First-principles data

vdW-DF2 predicts that trigonal RhPCl2 in P3m1 has a lowest zone-center optical phonon frequency (negative if imaginary) of 94.44 1/cm. MVS gives a (100) slab of tetragonal Nb2Si in I4/mcm (12.3 Å film) a workfunction of 3.52 eV. DFT-HSE06 predicts that palladium substituting for germanium (Pd_Ge) in alpha-cristobalite germanium dioxide in P4_12_12 (1 in 8) has a cell parameter a of 5.080 angstrom, a c lattice constant of 7.601 angstrom, a mean distance between the dopant and its 4 nearest neighbours of 1.891 angstrom and a relative change in mean atomic volume of 3.463 %. r2SCAN+SOC predicts that neutral antisite aluminum on the lanthanum sublattice (Al_La) (site 1 of 4) in tetragonal La9AlSn2 in P4/mmm (24-atom cell) has a density of states within about 0.4 eV of the Fermi energy of 1.076 states/eV per atom. DFT-HSE06 predicts that a (010) slab of monoclinic RbCo3O6 in C2/m (8.4 Å film) has an ionisation energy of 7.18 eV. DFT-r2SCAN gives the (100) surface of LaPdMnGe2 in I-4m2 (8.5 Å film) (remark: doubtful: it includes the strain energy of another functional's geometry) a surface energy per unit area of 1.49 J m-2. WC gives tetragonal Ta5VMo4 in P4/mmm a density of states within about 0.2 eV of the Fermi energy of 0.889 states/eV per atom. DFT-PBEsol gives a (010) slab of monoclinic ZrTiNbN3 in C2/c (9.3 Å film) a workfunction of 3.10 eV.